DFT results

We ran DFT-r2SCAN on ScPt4Al (I4/mmm) and found that its formation energy is -1.14 eV atom⁻¹. When Gd₃Cu₄Ge₄ (Immm) is calculated with DFT-r2SCAN, the formation energy is -0.65 eV atom⁻¹. We ran r2SCAN+U on GaCrO2 (R-3m) and found that its formation energy is -1.84 eV atom⁻¹. We ran r2SCAN+D4 on C4H6S4 (P-1) and found that its formation energy is 0.02 eV atom⁻¹. We ran r2SCAN+U on CrNbCl₂F₄ (C2/c) and found that its formation energy is -2.51 eV atom⁻¹. We ran DFT-r2SCAN on CsLiHg₂S₃ (P222₁) and found that its formation energy is -0.77 eV atom⁻¹. We ran DFT-PBE on SiAs₂O₅ (P4̄2₁m) and found that its formation energy is -1.73 eV atom⁻¹. We ran r2SCAN+rVV10 on K2OsCl4F2 (I4/mmm) and found that its formation energy is -1.83 eV atom⁻¹. When Ag₂CoCrO₄ (P3̄m1) is calculated with DFT-r2SCAN, the formation energy is -1.32 eV atom⁻¹. When GdPd2S (Cmcm) is calculated with DFT-r2SCAN, the formation energy is -1.15 eV atom⁻¹. When As₃S₆I (P1̄) is calculated with r2SCAN+rVV10, the formation energy is -0.04 eV atom⁻¹. We ran DFT-r2SCAN on Rb₂Hg₇ (P3̄m1) and found that its formation energy is -0.25 eV atom⁻¹. We ran r2SCAN+U on CoSnBr₅F (P2₁) and found that its formation energy is -1.03 eV atom⁻¹. When MgZrF₆ (R3̄) is calculated with DFT-r2SCAN, the formation energy is -3.97 eV atom⁻¹. When NaCl3 (Pnma) is calculated with DFT-r2SCAN, the formation energy is -1.03 eV atom⁻¹. When Ni₅Al₃ (Im3̄m) is calculated with DFT-r2SCAN, the formation energy is -0.52 eV atom⁻¹. When LiRhGe (P4/nmm) is calculated with DFT-PBE, the formation energy is -0.57 eV atom⁻¹. When SrIn₂As₂ (R3̄m) is calculated with DFT-PBE, the formation energy is -0.62 eV atom⁻¹. When RbNa(BF₄)₂ (R32) is calculated with DFT-HSE06, the formation energy is -3.13 eV atom⁻¹. We ran r2SCAN+rVV10 on KIBr₂ (Pnma) and found that its formation energy is -1.05 eV atom⁻¹. When Ba₂BN₂H₃ (Cm) is calculated with DFT-r2SCAN, the formation energy is -0.79 eV atom⁻¹. We ran r2SCAN+rVV10 on AgPbAuO2 (C2/c) and found that its formation energy is -0.62 eV atom⁻¹. When CdSiAs₂ (C222) is calculated with r2SCAN+rVV10, the formation energy is -0.16 eV atom⁻¹. Experiment gives CdSiAs2 (I-42d) a formation enthalpy of -74.5 kJ/mol. When Y₂BeSi₃ (P6/mmm) is calculated with DFT-r2SCAN, the formation energy is -0.71 eV atom⁻¹. We ran r2SCAN+U+rVV10 on NiCo(OH)₆ (P1) and found that its formation energy is -1.06 eV atom⁻¹. We ran DFT-PBE on NaGd₂CuS₄ (Cmcm) and found that its formation energy is -1.63 eV atom⁻¹. When (SBr₂)(POBr₃) (P1) is calculated with r2SCAN+D4, the formation energy is -0.50 eV atom⁻¹. We ran DFT-r2SCAN on YFe₄Co₄Ni₄ (I4/mmm) and found that its formation energy is -0.09 eV atom⁻¹. When Na₂AgLuCl₆ (P2₁/c) is calculated with DFT-r2SCAN, the formation energy is -1.99 eV atom⁻¹. When HgCdO₂ (R3̄m) is calculated with DFT-r2SCAN, the formation energy is -0.85 eV atom⁻¹. We ran r2SCAN+rVV10 on RbInS2 (I4/mcm) and found that its formation energy is -1.15 eV atom⁻¹. When Fe3Co4S (Im-3m) is calculated with DFT-PBE, the formation energy is 0.09 eV atom⁻¹.